First-principles data

compound & space group & case & theory & average volume per atom [Å^3/atom] \\
\hline
Ga1 Ge3 Sb1 Te6 & R3m & - & rVV10 & 30.2 \\
ZnMoN2 (zinc molybdenum nitride) & P6_3/mmc & biaxially strained by +1.5% in the (10-10) plane & r2SCAN & 10.0 \\
TaW3N4 & Cmm2 & - & PBEsol & 10.2 \\
SrScCuTe3 (strontium scandium copper telluride) & P2_1/m & - & r2SCAN+rVV10 & 28.5 \\
MgPbSn2Te4 (magnesium lead tin telluride) & P2/m & - & r2SCAN & 31.7 \\
SnGe3 (tin germanide) & R-3m & - & r2SCAN+rVV10 & 25.5 \\
intermetallic Ti6InGa & P-6m2 & - & HSE06 & 17.0 \\
intermetallic NbRuIrCo & Pmmm & - & SevenNet-l3i5 (machine-learned potential) & 14.3 \\